Simulation summary

[PBEsol on rescaled r2SCAN geometries] titanium (Ti) in P6_3/mmc, No. 194, B bound to a monovacancy, B at a site neighboring 12 Ti (remark: not checked against measurements): binding energy of interstitial B to the vacancy (positive if they attract, without zero-point energy) = 1.34 eV, binding energy of interstitial B to the vacancy (positive if they attract, with zero-point energy from r2SCAN) = 1.41 eV
[rev-vdW-DF2//r2SCAN+rVV10] Cl-terminated Ge(001)-(2×1) except at the reaction site, reaction Si2H6(g) → SiH3* + SiH3* (dissociative adsorption) at the two atoms of one dimer (bare Ge and bare Ge), 2.56 nm² simulation cell (remark: not checked against measurements): adsorption energy before reaction (negative if bound) = -0.86 eV, reaction energy (from the separated reactants to the product) = -1.82 eV
[DD-PBE0 on HSE06 geometries] hafnium(IV) silicate (HfSiO4) in I4_1/amd, No. 141, vacancy–hydrogen complex (V_Hf–H_i), charge 0, spin 1/2, about C1 symmetry, nucleus: Si with 4 O at 1.60 to 1.70 Å, 1.7 Å from the atom with the most spin (remark: this charge is never the stable one): net spin on the atom (in its Voronoi cell) = -0.005 electrons
[r2SCAN+rVV10] amorphous SiO2 with 4.1 OH per nm², band of the symmetric N-C stretch of CH3 bonded to N (mixed with the rock of CH3 bonded to N; one mode per cell) at the reacting site before the step O-H* + O-SiMe2(NMe2)* → (O)2SiMe2* + HNMe2 (earlier: SiMe2(NMe2)2 binds at O-H and loses NMe2 as HNMe2), 1.5 nm² cell (remark: one small patch, and a learned potential made the glass): mean length of the stretching bonds = 1.469 Å, Cartesian force constant between the bond's two atoms (along the bond) = 18.8 eV/Å², share of the named motion in the band = 37 %
[DFT (r2SCAN)] Rh in Fm-3m, free-standing 0.67 nm thick (110) film, 5 atomic layers, 300 K, current along [1-10], by projection on atomic spheres (remark: magnetic here, unlike the bulk, perhaps spuriously; functionals differ widely on its moments): share of the ballistic conductance (layer 1 from the top) = 19.8 %, share of the ballistic conductance (layer 2 from the top) = 21.5 %, share of the ballistic conductance (layer 3 from the top) = 17.5 %
[harmonic transition-state theory on RPBE//rev-vdW-DF2] breakup of surface-bound CH3NH2 into an adsorbed CH2NH2 fragment and one hydrogen adatom on the scandium/silicon-terminated (010) face of ScSi (c the shortest axis, b the longest): log10 of the backward rate constant in s⁻¹ (300 °C, per site at unit coverages) = 1.9, log10 of the reaction probability per collision from the gas (300 °C) = -9.8
[rev-vdW-DF2] tBuOH adsorbed on TiN(111), with a full layer of NH in the places of the next N, not dissociated, surface concentration 1.08E14 cm-2 (remark: not checked against measurements; an idealized termination): adsorption energy (negative if bound) = -0.47 eV
[optB88-vdW//r2SCAN+rVV10] bare Co(0001), reaction MoO2Cl2 → MoO2Cl* + Cl* at a full inhibitor layer of acetic acid (bound by AcOH → C2H3O2* + ½ H2; 6.8 per nm²), 1.47 nm² cell (remark: not checked against measurements; the top may be a constrained point on the way into the layer): transition-state energy (relative to the separated reactants) = 0.37 eV
[LAK with a full core hole on r2SCAN geometries] amorphous In-Ga-Zn oxide (In:Ga:Zn = 10:1:1), O atom (neighbours Zn at 1.97 Å (which has 4 O), In at 2.09 Å (5 O), In at 2.20 Å (6 O), In at 2.20 Å (6 O)), defect-free, quenched sample 2, 1 eV broadening, energy scale calibrated to ZnO's measured peak (remark: not checked against measurements; a learned potential made the glass): peak cross-section of the O K-edge absorption (1st of 2 peaks) = 1.20 Mb, peak cross-section of the O K-edge absorption (2nd of 2 peaks) = 0.74 Mb
[transition-state theory on optB88-vdW//r2SCAN+rVV10] bare (110) face of tungsten, reaction Hthd → thd* + H* (by O-H scission; Hthd = 2,2,6,6-tetramethyl-3,5-heptanedione (enol)), 1.48 nm² supercell, gas pressure 10 Pa (remark: r2SCAN+rVV10 missed its lab check on sticking probabilities; with estimated vibrations): log10 of the rate constant of the reaction from the adsorbed state in s⁻¹ (250 °C) = 5.2
[RPBE on r2SCAN+rVV10 geometries] Mo/o-Hf0.5Zr0.5O2/Mo stack in short circuit ((001)-oriented Pca2_1 film, (110)-oriented metal), 8 cation planes thick, ordered alloy, bcc Mo strained to fit the film, abrupt single-domain model, polarization counted from cubic fluorite, with 1 O added for each outermost cation at its top interface, polarized away from the top interface (remark: not checked against measurements): shift of the top interface's electron barrier from the stoichiometric interface's = 0.26 eV
[r2SCAN ΔSCF] indium zinc oxide (amorphous, 1 In per 3 Zn), free of defects (remark: such values missed their lab check; a learned potential made the glass): change in the mean binding-energy difference O 1s less Zn 2p (relative to crystalline ZnO, highest of 4 quenched samples) = -0.44 eV, scatter (1σ) of the change in the mean binding-energy difference O 1s less Zn 2p (over 4 quenched samples) = 0.06 eV